DFT results

Crystal, Case, Theory, Remark, Ground-state q_Bader(Zn) [e], "Final-state Bader charge of Zn, including the core-hole charge [e]"
fluorinated hexagonal (wurtzite) ZnO(10-10) with a surface F density of 11.9 nm⁻², "surface Zn atom (bonded to 2 F and O, and to 2 F of the adsorbate; 2.6 Å below the adsorbate-free surface's top heavy atom) beside reacted MoF6 (split into F5MoO (with O from the slab, on Zn) and F (on Zn)), adsorption density 0.75 nm⁻²", r²SCAN on r²SCAN+rVV10 geometries, "the surface is metastable, as it has a lower form; other products may be lower", 1.45, 2.06